{"formula": "YbPtIn2", "sg": "Cmcm, No. 63", "xc": "r²SCAN", "magnetization M [μB/atom]": 0.00}
{"formula": "Cu3InSnSe5", "sg": "P1, No. 1", "xc": "r2SCAN+rVV10", "magnetization M [μB/atom]": 0.00}
{"formula": "ZnAuF3", "sg": "Pm-3m, No. 221", "xc": "GGA-PBE", "magnetization M [μB/atom]": 0.00}
{"formula": "ArCuSe", "sg": "P4/nmm", "xc": "r2SCAN+D4", "magnetization M [μB/atom]": 0.00}
{"formula": "Sr2MnIF5", "sg": "C2/m, No. 12", "xc": "r²SCAN", "magnetization M [μB/atom]": 0.00}
{"formula": "ScGaI6", "sg": "R3, No. 146", "xc": "r2SCAN+rVV10", "magnetization M [μB/atom]": 0.00}
{"formula": "Cs9Mn2O2F9", "sg": "I4/mmm, No. 139", "xc": "r2SCAN+U", "magnetization M [μB/atom]": 0.00}
{"formula": "GeO2", "sg": "P-3m1, No. 164", "xc": "r²SCAN", "magnetization M [μB/atom]": 0.00}